Computed values

Q: What does ωB97M-V/C-PCM//B3LYP-D4 give for OH⁻ attack on a Si(OH)₃-NHCH₃ cluster representing SiCN with Si–N bond rupture in aqueous medium (3 further explicit waters, etchant at 1 mol/L, associative path) (remark: this method missed its lab check)?
A: The G_rel of the 4th TS (Si–N bond-breaking step, 25 °C, separated reactants as reference) is -11.1 kJ mol⁻¹ and the G(product complex) − G(separated reactants) at 25 °C is -52.5 kJ mol⁻¹.

Task: estimate the r2SCAN-D4/SMD//B3LYP-D4 result for the aqueous cleavage of the Si-O bond of Si(OH)F2-OSiH3 (a cluster model of SiO2) by F⁻ (3 further explicit waters, etchant at 1 mol/L, associative path) (remark: this method missed its lab check).
Answer: G_rel of the 4th TS (Si–O bond-breaking step, 25 °C, separated reactants as reference) 31.9 kJ mol⁻¹ and G(product complex) − G(separated reactants) at 25 °C -11.5 kJ mol⁻¹

Q: What does ωB97M-V/SMD//B3LYP-D4 give for the aqueous cleavage of the Si-O bond of SiF3-OSi(CH3)3 (a cluster model of a silylated oxide or low-k film) by H3PO4 (3 further explicit waters, etchant at 1 mol/L, associative path) (remark: this method missed its lab check)?
A: The G_rel of the 4th TS (Si–O bond-breaking step, 25 °C, separated reactants as reference) is 56.0 kJ mol⁻¹ and the G(product complex) − G(separated reactants) at 25 °C is 38.7 kJ mol⁻¹.

Q: What does ωB97M-V/SMD//B3LYP-D4 give for aqueous-phase scission of the germanium–silicon bond in GeHF₂-SiH₃ (a molecular model for SiGe) by the F⁻ ion (3 further explicit waters, etchant at 1 mol/L, associative path) (remark: this method missed its lab check)?
A: The ΔG‡ of TS4 measured from the separated reactants at 25 °C (step with 2 H transfers) is 131.8 kJ mol⁻¹ and the G(product complex) − G(separated reactants) at 25 °C is -28.4 kJ mol⁻¹.

Q: What does ωB97M-V/C-PCM//B3LYP-D4 give for the reaction of Si(NH₂)₃–NHBH₂ (model compound for SiBN) with HF and the H₃O⁺ ion that cleaves the Si–N linkage in water (3 further explicit waters, etchant at 1 mol/L, its parts already together, associative path) (remark: this method missed its lab check)?
A: The G(TS4) − G(separated reactants) for Si–F bond formation at 25 °C is -81.4 kJ mol⁻¹, the relative Gibbs energy of intermediate 4 (adduct, 25 °C, separated reactants taken as zero) is -176.6 kJ mol⁻¹, the Gibbs energy of the fifth transition state relative to the separated reactants (Si-N breaks and 2 H transfers, 25 °C) is -46.4 kJ/mol and the G(product complex) − G(separated reactants) at 25 °C is -176.9 kJ mol⁻¹.

Q: What does ωB97M-V/SMD//B3LYP-D4 give for the bond-cleaving attack of F⁻ in water on the Ge–N bond of Ge(OH)₃-NHGe(OH)₃ (a model cluster for an oxidized Ge nitride surface) (3 further explicit waters, etchant at 1 mol/L, associative path) (remark: this method missed its lab check)?
A: The G_rel of the 4th TS (Ge–N bond-breaking step, 25 °C, separated reactants as reference) is 33.3 kJ mol⁻¹ and the G(product complex) − G(separated reactants) at 25 °C is -11.3 kJ mol⁻¹.

Q: What does ωB97M-V/C-PCM//B3LYP-D4 give for the aqueous oxidation of the Si-H bond of Si(NH2)3-H (a cluster model of hydrogen-rich nitride or polysilazane) by H2O2 (3 further explicit waters, etchant at 1 mol/L, multistep oxidation) (remark: this method missed its lab check; in ωB97M-V/SMD it lies below a neighboring minimum, so is no barrier from that side)?
A: The ΔG‡ of TS4 measured from the separated reactants at 25 °C (step with 2 H transfers) is 54.6 kJ mol⁻¹.

Task: estimate the ωB97M-V/C-PCM//B3LYP-D4 result for the aqueous cleavage of the Si-N bond of Si(NH2)3-NHSi(CH3)3 (a cluster model of SiCN) by HF2⁻ (3 further explicit waters, etchant at 1 mol/L, associative path) (remark: this method missed its lab check).
Answer: G_rel of the 4th TS (Si–N bond-breaking step, 25 °C, separated reactants as reference) 22.5 kJ mol⁻¹ and G(product complex) − G(separated reactants) at 25 °C 1.0 kJ mol⁻¹

Q: What does LC-ωPBE-D3(BJ)/SMD//B3LYP-D4 give for the cleavage of the Si-N bond in SiF₃-N(SiH₃)₂ (a Si3N4 model cluster) by aqueous F⁻ (3 further explicit waters, etchant at 1 mol/L, associative path) (remark: this method missed its lab check)?
A: The G_rel of the 4th TS (Si–N bond-breaking step, 25 °C, separated reactants as reference) is -21.3 kJ mol⁻¹ and the G(product complex) − G(separated reactants) at 25 °C is -47.7 kJ mol⁻¹.

Task: estimate the ωB97M-V/SMD//B3LYP-D4 result for aqueous Si–N bond cleavage in Si(NH₂)₂(OH)-NHSiH₃ (Si3N4 cluster model) by H2O with the assistance of H₃PO₄ (3 further explicit waters, etchant at 1 mol/L, associative path) (remark: this method missed its lab check).
Answer: Gibbs free energy of the fourth transition state (H transfer) relative to the separated reactants at 25 °C -33.9 kJ mol⁻¹, relative Gibbs energy of intermediate 4 (adduct, 25 °C, separated reactants taken as zero) -48.1 kJ mol⁻¹, Gibbs energy change from the separated reactants to the fifth transition state (Si–O bond rupture) at 25 °C -18.6 kJ mol⁻¹, free energy of intermediate 5 (adduct) at 25 °C with respect to the separated reactants -51.5 kJ mol⁻¹, INT6 adduct free energy at 25 °C referenced to infinitely separated reactants -13.0 kJ mol⁻¹ and G(Int7, adduct) − G(separated reactants) at 25 °C -33.9 kJ mol⁻¹

Task: estimate the PBE0-D3(BJ)/SMD//B3LYP-D4 result for the Si(NH₂)₂F-NHSiH₃ + NH₃ reaction in water (Si–N bond breaking, silicon nitride cluster model) (3 further explicit waters, etchant at 1 mol/L, associative path) (remark: this method missed its lab check; in ωB97M-V/SMD it lies below a neighboring minimum, so is no barrier from that side).
Answer: Gibbs free energy of the fourth transition state (H transfer) relative to the separated reactants at 25 °C 58.7 kJ mol⁻¹

Task: estimate the ωB97M-V/SMD//B3LYP-D4 result for the Si(NH₂)₂F-NH₂ + H₃PO₄ reaction in water (Si–N bond breaking, silicon nitride cluster model) (3 further explicit waters, etchant at 1 mol/L, associative path) (remark: this method missed its lab check; in ωB97M-V/SMD it lies below a neighboring minimum, so is no barrier from that side).
Answer: Gibbs free energy of the fourth transition state (H transfer) relative to the separated reactants at 25 °C -53.3 kJ mol⁻¹

Task: estimate the LC-ωPBE-D3(BJ)/SMD//B3LYP-D4 result for the aqueous cleavage of the Si-O bond of Si(OSi(OH)3)F2-OSi(OH)3 (a cluster model of SiO2) by F⁻ (3 further explicit waters, etchant at 1 mol/L, associative path) (remark: this method missed its lab check; in ωB97M-V/SMD it lies below a neighboring minimum, so is no barrier from that side).
Answer: Gibbs free energy of the fourth transition state (H transfer) relative to the separated reactants at 25 °C 26.5 kJ mol⁻¹ and Gibbs energy change from the separated reactants to the fifth transition state (Si–O bond rupture) at 25 °C 28.8 kJ mol⁻¹

Task: estimate the PBE0-D3(BJ)/SMD//B3LYP-D4 result for the aqueous cleavage of the Si-O bond of Si(OH)2F-OSi(OH)3 (a cluster model of SiO2) by water (helped by NH4⁺) (3 further explicit waters, etchant at 1 mol/L, associative path) (remark: this method missed its lab check; in ωB97M-V/SMD it lies below a neighboring minimum, so is no barrier from that side).
Answer: G_rel of the 4th TS (Si–O bond-breaking step, 25 °C, separated reactants as reference) 52.0 kJ mol⁻¹

Task: estimate the LC-ωPBE-D3(BJ)/SMD//B3LYP-D4 result for Si–O bond scission by OH⁻(aq) in the As-doped oxide cluster model SiF₃-OAs(OH)₂ (3 further explicit waters, etchant at 1 mol/L, associative path) (remark: this method missed its lab check; in ωB97M-V/SMD it lies below a neighboring minimum, so is no barrier from that side).
Answer: Gibbs free energy of the fourth transition state (H transfer) relative to the separated reactants at 25 °C -18.0 kJ mol⁻¹ and Gibbs energy of the fifth transition state relative to the separated reactants (Si-O breaks and H transfer, 25 °C) -22.4 kJ/mol

Q: What does DLPNO-CCSD(T)/CBS//B3LYP-D4 plus ωB97M-V/SMD solvation give for the aqueous cleavage of the Si-O bond of Si(OSiH3)F2-OSiH3 (a cluster model of SiO2) by water (3 further explicit waters, in pure water, associative path) (remark: this method missed its lab check)?
A: The G_rel of the 4th TS (Si–O bond-breaking step, 25 °C, separated reactants as reference) is 52.7 kJ mol⁻¹ and the G(product complex) − G(separated reactants) at 25 °C is 34.4 kJ mol⁻¹.